PBEsol predicts that the band of the scissor of CH2 bonded to C and N (mixed with the antisymmetric deformation of CH3 bonded to C; one mode per cell) at the reacting site before the step O-Hf(NEtMe)(OH)2* + H2O → O-Hf(OH)3* + HNEtMe (earlier: Hf(NEtMe)4 binds at O-H and loses NEtMe as HNEtMe, then H2O replaces the grafted group's NEtMe with OH, releasing HNEtMe (twice)) on SiO2(101) (α-cristobalite, 4.9 single silanols/nm²) (computational cell 1.6 nm² in area) (remark: such values missed their lab check in r2SCAN+rVV10) has a harmonic normal-mode frequency of 1402 1/cm. rev-vdW-DF2 gives the band of the Si-Si stretch of SiH bonded to two Cl and Si (mixed with the symmetric Si-Cl stretch of Cl bonded to Si; motion of the slab's own bonds; one mode per cell) at the reacting site after the step SiH2Cl2(g) → SiHCl2* + H* (at an adatom and the nearest rest atom (bare Si and bare Si)) on clean Si(111)-2×2 with adatoms (1.5 nm² cell) (remark: the product may have lower forms; less sure, as it couples to atoms that were held) a harmonic normal-mode frequency of 431 1/cm.